Calculated properties

Within hybrid DFT (HSE06), BaMnAl6 [P4/mmm] (remark: doubtful: it relaxed to a cell whose proportions differ from the given one's by over 8%) is found to have a computed band gap of 0.00 eV.
Within PBE0, monoclinic ordered Zn0.5Cd0.5S0.5Se0.25Te0.25 [C2, No. 5] is found to have a computed band gap of 2.65 eV.
BeCu2TiSe4 [I-42m] was studied in hybrid DFT (HSE06), where its computed band gap equals 1.57 eV.
Within HSE06+D3(BJ), monoclinic W2MoS4Te2 [Cm, No. 8] is found to have a computed band gap of 1.24 eV.